DFT results

r2SCAN predicts that KPdPu2S4 (Cmcm) has a Pd local moment of -0.33 μ_B and a Pu local moment of 4.58 μ_B.
r²SCAN+U gives CuHgNiF6 (P42nm) a Cu local moment of -0.81 μ_B and a Ni local moment of 1.73 μ_B.
r²SCAN+rVV10 gives C5H9Cl5MoNO2 (P21) a Mo local moment of 0.37 μ_B.
r²SCAN+U predicts that cubic perovskite BaFeO3 has a Fe local moment of 3.60 μ_B and an O local moment of 0.03 μ_B.
r²SCAN+rVV10 gives K3NpPu3Se8 (R-3m) a Np local moment of 3.13 μ_B and a Pu local moment of 4.82 μ_B.
r²SCAN+U predicts that Rb2KCeBr6 (P21/c) has a Ce local moment of 1.01 μ_B.
r2SCAN gives Mo2Fe6P3 (Pmmn) a Mo local moment of 0.09 μ_B.
r2SCAN predicts that MnPdTiSe4 (Cm) has a Mn local moment of 4.04 μ_B, a Pd local moment of -0.37 μ_B and a Ti local moment of 0.17 μ_B.